Calculated properties

otherwise H-covered Si(001)-2×1, with one Ge atom just under the site, reaction SiH2Cl2(g) → SiH2Cl* + Cl* (dissociative adsorption) at the two atoms of one dimer (bare Si and bare Si), 2.36 nm² cell; r²SCAN+rVV10 (remark: not checked against measurements); ΔE_ads before reaction (negative if bound): -0.39 eV; reaction energy from separated reactants to product: -2.40 eV
Si(100)-(2×1):Cl with one Cl per dimer atom, etch step (*Si)2(*SiCl)Si• + NF3(g) → (*Si)2(*SiCl)SiF + NF2(g) (the dangling bond taking F from NF3), 1.18 nm² supercell; RPBE//r²SCAN+rVV10 (remark: not checked against measurements); energy of adsorption before reaction (negative = favourable): 0.09 eV; reaction energy from separated reactants to separated products: -2.94 eV; reaction energy from separated reactants to adsorbed products: -2.89 eV; desorption energy E_des of the volatile product: -0.05 eV
unmodified (-111) face of monoclinic-phase ZrO2, etch step Cl2(g) → Cl (on 1 O and 1 Zr) + Cl (on 2 Zr) (Cl2 breaking its Cl-Cl bond), surface unit cell of 1.33 nm²; rev-vdW-DF2//r²SCAN+rVV10 (remark: not checked against measurements); adsorption energy of the reactant in the initial state, negative when bound: -0.66 eV; reaction energy relative to the separated reactants: -1.18 eV
α-cristobalite SiO2(101) with 4.9 single silanols per nm², reaction O-Zr(NMe2)3* + H → O-Zr(NMe2)2* + HNMe2 (ligand's removal by a hydrogen atom; following O-H* + Zr(NMe2)4 → O-Zr(NMe2)3* + HNMe2; the grafted Zr is bonded to one O and one OH of the surface), 1.63 nm² cell; r²SCAN+rVV10 (remark: not checked against measurements; an electron probably moves on adsorption; the surface has already gained unpaired spins); ΔE_ads before reaction (negative if bound): -0.65 eV
bare β-Si3N4(0001), etch step CH2F2(g) → CH2F (on 1 N) + F (on 1 Si) (CH2F2 breaking its C-F bond), 1.50 nm² cell; HSE06-D3(BJ)//r²SCAN+rVV10 (remark: not checked against measurements; the surface is metastable, as it has a lower form); energy of adsorption before reaction (negative = favourable): -1.01 eV; product energy relative to the separated reactants: -3.34 eV
H-passivated Ge(110), reaction GeH4(g) + H* → GeH3* + H2(g) (exchange with a surface group; the molecule's Ge atom gives one of its own H atoms to the leaving group, and takes the surface's) at a surface Ge atom, surface cell area 1.36 nm²; HSE06-D3(BJ)//r²SCAN+rVV10 (remark: not checked against measurements); ΔE_ads before reaction (negative if bound): -0.22 eV; reaction energy from separated reactants to separated products: -0.48 eV; reaction energy from separated reactants to adsorbed products, before desorption: -0.54 eV; desorption energy E_des (gaseous product): 0.06 eV
otherwise H-covered 4H-SiC(0001) with bilayer steps, reaction PH3(g) → PH2* + H* (dissociative adsorption) at two neighbouring atoms of a step's edge (bare C and bare C), 2.62 nm² cell; r²SCAN+rVV10 (remark: not checked against measurements); ΔE_ads before reaction (negative if bound): -1.46 eV; reaction energy from separated reactants to product: -3.41 eV
hydroxyl-terminated α-Al2O3(0001), 15.3 bridging OH per nm², reaction O-H* + MoF6 → O-MoF5* + HF (first ligand exchange), surface cell area 1.37 nm²; r²SCAN+rVV10 (remark: not checked against measurements); ΔE_ads before reaction (negative if bound): -0.86 eV; reaction energy from separated reactants to separated products: -0.72 eV; reaction energy from separated reactants to adsorbed products, before desorption: -1.42 eV; desorption energy E_des (gaseous product): 0.70 eV
α-AlF3(01-12) with a single AlF3 ad-unit, ligand transfer F* + BBr3 → Br* + BFBr2, which hands Br to the added Al atom (originally bonded to 5 F), surface unit cell of 1.92 nm²; rev-vdW-DF2//r²SCAN+rVV10 (remark: not checked against measurements); adsorption energy of the reactant in the initial state, negative when bound: -0.57 eV; reaction energy from the separated reactants to the separated products: -0.28 eV; reaction energy from the separated reactants to the adsorbed products, before desorption: -0.83 eV; desorption energy of the product molecule: 0.55 eV
hydroxylated monoclinic HfO2(-111), with 2.3 terminal OH and 2.3 bridging OH per nm², reaction O-H* + Hf(MeCp)2Me(OMe) → O-Hf(MeCp)Me(OMe)* + MeCpH (first ligand exchange), 1.31 nm² cell; HSE06-D3(BJ)//r²SCAN+rVV10 (remark: not checked against measurements); ΔE_ads before reaction (negative if bound): -1.85 eV; reaction energy from separated reactants to separated products: -1.90 eV; ΔE_rxn from the separated reactants to the separated products, at the most favourable site found: -2.40 eV; reaction energy from separated reactants to adsorbed products, before desorption: -2.53 eV; desorption energy E_des (gaseous product): 0.63 eV
amorphous InGaZnO4 with 6.9 OH per nm², reaction O-ZnEt* + H2O → O-Zn(OH)* + C2H6 (co-reactant's ligand exchange; following O-H* + ZnEt2 → O-ZnEt* + C2H6; the grafted Zn is bonded to two O of the surface), 1.16 nm² cell; rev-vdW-DF2//r²SCAN+rVV10 (remark: not checked against measurements; one patch of a glass that a learned potential made); ΔE_ads before reaction (negative if bound): -0.84 eV; reaction energy from separated reactants to separated products: -0.14 eV; ΔE_rxn from the separated reactants to the separated products, at the most favourable site found: -0.80 eV; reaction energy from separated reactants to adsorbed products, before desorption: -0.42 eV; desorption energy E_des (gaseous product): 0.28 eV